[r2SCAN + dilute-defect thermodynamics] AlCu (C2/m), Al-on-Cu antisite defect (Al(Cu)), Cu 4i site having Al as its 1NN at 2.38 Å, cell setting with β = 125° (remark: not checked against measurements): effective formation energy at low temperature (stoichiometric crystal) = 0.68 eV
[PBEsol + dilute-defect thermodynamics] VAl3 (I4/mmm), vanadium-on-Al antisite defect, Al on 4d in the ideal crystal, tetragonal D0_22 polymorph (remark: not checked against measurements; it's magnetic in only some functionals): effective formation energy at low temperature (stoichiometric crystal) = 1.60 eV
[RPBE + dilute-defect thermodynamics] ZrSi (Cmcm), Zr on Si's site (remark: not checked against measurements): effective formation energy at low temperature (stoichiometric crystal) = 4.95 eV
[PBEsol + dilute-defect thermodynamics] Ti5Si3 (P63/mcm), vacancy on the Ti sublattice (V(Ti)), Ti 4d site (remark: not checked against measurements): effective formation energy at low temperature (stoichiometric crystal) = 2.84 eV
[RPBE + dilute-defect thermodynamics] WSi2 (I4/mmm), Si-on-W antisite defect (Si(W)) (remark: not checked against measurements): effective formation energy at low temperature (stoichiometric crystal) = 3.66 eV
[RPBE + dilute-defect thermodynamics] Al3Ni2 (P-3m1), vacancy on the Ni sublattice (V(Ni)) (remark: not checked against measurements): effective formation energy at low temperature (stoichiometric crystal) = 0.67 eV
[r2SCAN + dilute-defect thermodynamics] MoAl5 (R-3c), Al-on-Mo antisite defect (Al(Mo)) (remark: not checked against measurements): effective formation energy at low temperature (stoichiometric crystal) = 0.95 eV
[RPBE + dilute-defect thermodynamics] NiSi (Pnma), interstitial Si (Si(i)), displacing one Ni atom from its lattice site (remark: not checked against measurements): effective formation energy at low temperature (stoichiometric crystal) = 2.71 eV
[r2SCAN + dilute-defect thermodynamics] ReAl6 (Cmcm), Re-on-Al antisite defect (Re(Al)), Al 8e site (remark: not checked against measurements): effective formation energy at low temperature (stoichiometric crystal) = 2.40 eV
[RPBE + dilute-defect thermodynamics] Al2Ti (Cmmm), interstitial Al, with the a axis shorter than b (remark: not checked against measurements; a host atom left its site as it relaxed): effective formation energy at low temperature (stoichiometric crystal) = 3.57 eV
[PBEsol + dilute-defect thermodynamics] AlRe2 (I4/mmm), vacancy on the Al sublattice (V(Al)) (remark: not checked against measurements): effective formation energy at low temperature (stoichiometric crystal) = 2.95 eV
[r2SCAN + dilute-defect thermodynamics] Os2Al3 (I4/mmm), interstitial Os (remark: not checked against measurements): effective formation energy at low temperature (stoichiometric crystal) = 7.20 eV